DFT-LDA run on nickel disilicide (NiSi2) [Fm-3m], (331) slab, spin-unpolarized finished: work function = 4.91 eV [experiment: NiSi2 (Fm-3m): work function 5.03 eV]
r2SCAN meta-GGA run on Pt3Si2 [Cmcm], (100) slab finished: work function = 5.03 eV
r2SCAN meta-GGA run on WRh3 [P63/mmc], (0001) surface finished: work function = 5.28 eV
r2SCAN meta-GGA run on GdAl4 [Imma], (101) slab finished: work function = 4.03 eV